Calculated properties

We ran B3LYP-D4/C-PCM with 12 explicit outer waters on the neutral complex [Pt(C<sub>2</sub>H<sub>4</sub>NO<sub>2</sub>)<sub>2</sub>] in water (square planar, singlet, ligand bound by 2 amine N and 2 carboxyl O; ligand, in any protonation state: glycinate) and found that its ⟨r(Pt–N_amine)⟩ is 2.037 angstrom, its d<sub>av</sub>(Pt–O_carboxyl) is 2.056 angstrom, its number of hydrogen bonds accepted from the solute by outer-shell water molecules is 3 and its number of H-bonds accepted from outer-shell waters is 5.